We ran rev-vdW-DF2 on Al(N(CH3)2)3 adsorbed on Al-terminated Al3Ta(110) and found that its shortest adsorbate-to-substrate Al–Ta bond distance is 2.88 angstrom, its shortest bond from adsorbate Al to surface Al is 2.88 angstrom, its shortest adsorbate-to-substrate N–Al bond distance is 2.01 angstrom, its longest Al–N bond in the adsorbed species is 2.04 angstrom and its longest C–N bond in the adsorbed species is 1.48 angstrom.